With HSE06 hybrid DFT, we obtain for CdHgSeTe3Zn2 (space group Cm) an alloy formation enthalpy from the I-42m parent compounds Zn2CdHgSe4 and Zn2CdHgTe4 of 8.219 meV/atom. With OFR2, we obtain for CdHgSe2Te2Zn2 (space group C2) (remark: doubtful: it includes the strain energy of another functional's geometry) an alloy formation enthalpy from the I-42m parent compounds Zn2CdHgSe4 and Zn2CdHgTe4 of 6.924 meV/atom.